| Formula | Space group | Case | Method | Remark | Result |
|---|---|---|---|---|---|
| MgAl2O4 spinel | Fd-3m | S on O's site | G₀W₀@r2SCAN + r2SCAN relaxation energies | the host's gap may be too narrow; not converged with the cell's size; not checked against measurements | transition level above valence band (+2/+1) 2.19 eV; transition level above valence band (+1/0) 2.10 eV |
| baddeleyite (ZrO2) | - | Ca(Zr)–N(O), most stable configuration of each charge state | r2SCAN | not checked against measurements | transition level above valence band (+3/+2) 0.45 eV; pressure coefficient of the transition level's height above the valence band (+3/+2) -16 meV/GPa; pressure coefficient of the transition level's depth below the conduction band (+3/+2) 17 meV/GPa |
| HfO2 | Pca21 | Na on Hf's site | r2SCAN with HSE06 band edges | a charge may not be stable; the host's gap may be too narrow; the carriers probably lie mostly on the host's atoms | transition level above valence band (+1/-1) 1.04 eV; transition level below conduction band (+1/-1) 5.04 eV |
| 4H-SiC | P63mc | Si on C's site next to interstitial O, on the quasi-cubic site of C, net spin 0 μB at charge +2 and 1 μB at charge +1, in a metastable form at charge +2 | HISS | one charge is never the lowest (negative U); this method missed its lab check | transition level above valence band (+2/+1) 1.76 eV; transition level below conduction band (+2/+1) 1.92 eV |
| rhombohedral AlLaO3 | R-3c | Hf(Al)–V(La), most stable configuration of each charge state | DD-r2SCAN | not checked against measurements | transition level above valence band (-1/-2) 1.17 eV |
| alpha-Al2O3 | - | Si(Al) defect, N↑ − N↓ equivalent to 1 μB at q = -2 and 0 μB at q = -3 | DD-r2SCAN | - | transition level above valence band (-2/-3) 8.98 eV; transition level below conduction band (-2/-3) 1.17 eV |
| interstitial Ni in amorphous SiBCN containing 8% H | - | mean over the most stable site of each cell | HSE06 on r2SCAN geometries | not checked against measurements; the glass is a bond-switching model; the guest binds to a flaw of the glass in some cells | transition level above valence band (0/-1) 2.50 eV |
| monoclinic Al7BN8 | Cm | Ni(i) defect, chemically ordered alloy | DD-RSH-CAM | a lower state may be missing; less sure for a partly filled d or f shell; a charge may not be stable; the carriers may be the host's own; this method missed its lab check | transition level above valence band (0/-1) 5.20 eV; transition level below conduction band (0/-1) 0.70 eV; transition level above valence band (-1/-2) 5.37 eV; transition level below conduction band (-1/-2) 0.53 eV |